## rhombohedral LaAlO3 (space group R-3c, No. 167), point defect W_i
HSE results
closest tungsten–oxygen distance, charge state +2: 1.97 Å
closest tungsten–oxygen distance, charge state +1: 2.04 Å
closest tungsten–oxygen distance, charge state 0: 2.06 Å
closest tungsten–oxygen distance, charge state -1: 2.13 Å

## MgAl2O4 spinel (space group Fd-3m, No. 227), point defect W_Al
DD-RSH-CAM results
closest tungsten–oxygen distance, charge state 0: 2.09 Å
off-centre displacement of the W atom at charge 0: 0.00 Å
closest tungsten–oxygen distance, charge state -1: 2.14 Å
off-centre displacement of the W atom at charge -1: 0.01 Å
closest tungsten–oxygen distance, charge state -2: 2.17 Å
off-centre displacement of the W atom at charge -2: 0.24 Å

## B-Nb2O5 (space group C2/c, No. 15), point defect W_i
r²SCAN results
remark: the guest may have taken a host atom's site
closest tungsten–oxygen distance, charge state +6: 1.84 Å
closest tungsten–oxygen distance, charge state +4: 1.83 Å